Computed values

* hydroxylated α-cristobalite SiO2(101) (single silanols, 4.9 OH/nm²), reaction O-H* + BF3 → O-BF2* + HF (first ligand exchange), lateral cell size 1.63 nm²: HSE06-D3(BJ)//r2SCAN+rVV10 (remark: r2SCAN+rVV10 missed its lab check on barriers) activation energy from the adsorbed state 0.69 eV, barrier height measured from the separated reactants 0.05 eV, E_a,rev (from adsorbed products) 0.62 eV, overall energy barrier including desorption (largest rise from any state to a subsequent one) 0.69 eV
* Ge(110) with a single hydrogen atom chemisorbed on each first-layer germanium atom, etch step (*Ge)(*GeH)2Ge(OCH3) + HCl(g) → (*Ge)(*GeH)GeCl(OCH3) + *GeH2 (HCl breaking the Ge-Ge chain bond), 1.36 nm² slab model: HSE06-D3(BJ)//r2SCAN+rVV10 with a ωB97M-V cluster correction (remark: r2SCAN+rVV10 missed its lab check on barriers) activation energy from the adsorbed state 2.05 eV, energy of the transition state with respect to the infinitely separated reactants 1.76 eV, reverse activation energy 1.26 eV
* β-Si3N4(0001) with NH2 and NH coverages of 6.0 and 6.0 nm⁻², etch step (*N)2(*NH)SiCl + HCl(g) → (*N)(*NH)SiCl2 + *NH (HCl breaking the Si-N back bond (to *N)), 1.50 nm² slab model: r2SCAN+rVV10 (remark: this method missed its lab check on barriers; a higher saddle may lie on the way; a proton is already shared or passed in the adsorbed state; the saddle covers only part of the step) activation energy from the adsorbed state 3.09 eV